First-principles data

At the DFT (r2SCAN) level, GaYSi [Imma] shows a Bader volume averaged over Y sites of 16.2 Å3, a Bader volume averaged over Ga sites of 21.0 Å3 and a Bader volume averaged over Si sites of 21.9 Å3.
According to DFT (r2SCAN), Mg5ScY6 [Immm] (remark: metallic, and in good metals electrons carry most of the heat) has a K/μ of 1.94, a longitudinal sound velocity of 4.60 km/s, a transverse elastic wave velocity vt of 2.54 km/s, an average elastic wave velocity vm of 2.83 km/s, a Debye temperature θD of 278 K and an amorphous limit of the lattice thermal conductivity of 0.58 W/(m·K).
At the r2SCAN shifted to the HSE06 gap level, LaSc(BO3)2 [R-3] shows an E_onset (direct absorption, α = 1/μm) of 6.66 eV, a calculated absorption onset energy minus bandgap of 0.00 eV, an E_onset (direct absorption, α = 10/μm) of 6.81 eV, a direct optical absorption coefficient α at λ = 589 nm of 0.00 per μm and an ideal solar cell efficiency for a 0.5 μm thick absorber with direct absorption only of 0.0 %.
At the DFT (r2SCAN) level, Ir5La2B2 [R-3m] shows a minimum Ir–B interatomic distance of 2.15 Å, a shortest Ir–Ir distance of 2.71 Å and a minimum La–Ir interatomic distance of 3.12 Å.
According to DFT (r2SCAN), Y6SbAs3P2 [C2/m] has a N(EF) with SOC of 0.09 per eV per atom.
According to DFT (r2SCAN), V3Ta2P2 [C2/m] has an Im ε_inter at ħω = 0.5 eV of 83, an Im ε_inter at ħω = 0.75 eV of 45, an Im ε_inter at ħω = 1 eV of 38, an Im ε_inter at ħω = 1.25 eV of 37, an Im ε_inter at ħω = 1.5 eV of 32 and an Im ε_inter at ħω = 2 eV of 24.
According to r2SCAN+rVV10, C16H17ClN4OS [P-1] has a mean Bader charge on carbon atoms of 0.25 e, a mean Bader charge on hydrogen atoms of 0.10 e, a mean Bader charge on oxygen atoms of -1.21 e, a mean Bader charge on nitrogen atoms of -1.09 e, a mean Bader charge on sulfur atoms of 0.19 e and a mean Bader charge on chlorine atoms of -0.25 e.
At the hybrid DFT (HSE06) level, ZnNa2K3F9 [P-3m1] shows a calculated band gap in one spin channel of 9.17 eV.
According to DFT (r2SCAN), Pd5ScP [P4/mmm] has a mean Bader charge on scandium atoms of 1.68 e, a mean Bader charge on palladium atoms of -0.34 e and a mean Bader charge on phosphorus atoms of 0.01 e.
According to r2SCAN+U, Mn2AsO6 [P42/mnm] has a net magnetization of 0.78 μB per atom.
According to r2SCAN+rVV10, IrK3Cl6 [P21/c] has a calculated bandgap energy of 2.34 eV.
According to r2SCAN+rVV10, K2GeTe4 [P21/c] has a hole effective mass at 7° from [10−1] of 1.4 m₀, a m*h,b of 1.5 m₀ and a hole effective mass at 8° from [101] of 4.2 m₀.
At the DFT (r2SCAN) level, ordered Cs0.5Na0.5TcO4 [R-3m] shows a conduction-band effective mass of 6.00 m₀.
At the DFT (r2SCAN) level, GdCmZr2O7 [Imma] shows a mean Bader charge on gadolinium atoms of 2.21 e, a ⟨q_Bader⟩(Cm) of 2.16 e, a mean Bader charge on zirconium atoms of 2.68 e and a mean Bader charge on oxygen atoms of -1.39 e.
According to DFT (r2SCAN), Sc2RhIrGa4 [Amm2] has an absorption cross section per unit volume of a small sphere in water from 400 to 700 nm of 18 μm²/μm³ and an absorption cross section per unit volume of a small sphere in water from 700 to 1350 nm of 6.0 μm²/μm³.
According to r2SCAN+rVV10 shifted to the HSE06 gap, CuRb3Cs2Sb2 [R-3m] has a n∞ of 2.52, an electronic dielectric constant of 6.37, an index of refraction n for 589 nm light of 3.41, a Δn(λ → ∞) of 0.280, an optical birefringence at 589 nm of 0.832 and an E_onset (direct absorption, α = 1/μm) of 2.06 eV.
According to DFT (r2SCAN), Ca7GeN6 [Pbcn] has a minimum Ge–N interatomic distance of 1.88 Å and a minimum Ca–N interatomic distance of 2.30 Å.
According to DFT (r2SCAN), Ruddlesden–Popper Sn2Ba3O7 has an in-plane (ab) electron effective mass of 0.33 m₀ and an electron mass parallel to the c-axis of 0.61 m₀.
According to r2SCAN+rVV10 shifted to the HSE06 gap, C10H8Cl4N2Zn [P-1] has a n∞ of 1.77, an electronic dielectric constant of 3.15, an index of refraction n for 589 nm light of 1.81, a Δn(λ → ∞) of 0.274, an optical birefringence at 589 nm of 0.303 and a Vd of 26.
According to DFT (r2SCAN), Pd20La3Si6 [Fm-3m] has an Im ε_inter at ħω = 0.5 eV of 66, an Im ε_inter at ħω = 0.75 eV of 33, an Im ε_inter at ħω = 1 eV of 25, an Im ε_inter at ħω = 1.25 eV of 29, an Im ε_inter at ħω = 1.5 eV of 24 and an Im ε_inter at ħω = 2 eV of 16.
At the r2SCAN+rVV10 level, TlPSe2S [Immm] shows a calculated smallest direct gap including spin–orbit coupling (SOC) of 1.24 eV.
According to r2SCAN+U, V3P2O8 [P21/c] has an elastic stiffness C46 of 1.0 GPa.
According to DFT (r2SCAN), Rh5Mg4Ge [P4/mmm] has a (ρλ)_max (worst transport axis) of 27.6 ×10⁻¹⁶ Ω m².
At the DFT (r2SCAN) level, VMn2Ru3 [P4/mmm] shows a reflectance at a wavelength of 450 nm of 63 %, a reflectance at a wavelength of 550 nm of 64 %, a reflectance at a wavelength of 633 nm of 62 % and a reflectance at a wavelength of 650 nm of 62 %.
According to r2SCAN+U, Ni2Ag2SbO6 [C2/m] has a Bader volume averaged over Ag sites of 22.6 Å3, a Bader volume averaged over Ni sites of 8.4 Å3, a Bader volume averaged over Sb sites of 9.1 Å3 and a Bader volume averaged over O sites of 12.7 Å3.
At the DFT (r2SCAN) level, InCoFeNb [F-43m] shows a Nb 4d PDOS per atom integrated over occupied states of 4.4, a band center ε_4d − EF of occupied Nb states of -2.67 eV, a Fe 3d PDOS per atom integrated over occupied states of 6.8, a band center ε_3d − EF of occupied Fe states of -2.15 eV, a Co 3d PDOS per atom integrated over occupied states of 7.8 and a band center ε_3d − EF of occupied Co states of -2.54 eV.
According to r2SCAN+rVV10, GaOF [Pmmn] has a Bader volume averaged over Ga sites of 6.9 Å3, a Bader volume averaged over O sites of 11.7 Å3 and a Bader volume averaged over F sites of 13.2 Å3.
According to DFT (r2SCAN), Ni3CoZr2Si4 [P-4m2] has a mean Bader charge on zirconium atoms of 1.71 e, a mean Bader charge on cobalt atoms of -0.61 e, a mean Bader charge on nickel atoms of -1.18 e and a mean Bader charge on silicon atoms of 0.18 e.
At the DFT (r2SCAN) level, NpIr2P2 [P4/nmm] shows a mean Bader charge on neptunium atoms of 1.62 e, a mean Bader charge on iridium atoms of -0.61 e and a mean Bader charge on phosphorus atoms of -0.20 e.
At the DFT (r2SCAN) level, NiInBi [F-43m] shows a minimum Ni–Bi interatomic distance of 2.76 Å and a minimum Ni–In interatomic distance of 2.76 Å.
At the r2SCAN+rVV10 level, Ba7BiSb2O2 [I4/mmm] shows a mean Bader charge on barium atoms of 1.25 e, a mean Bader charge on bismuth atoms of -1.90 e, a mean Bader charge on antimony atoms of -1.93 e and a mean Bader charge on oxygen atoms of -1.49 e.
At the GW (G0W0 from HSE06) level, Cu3AsSe2S2 [C2] shows a VBM quasiparticle weight Z of 0.70 and a Z(CBM) of 0.72.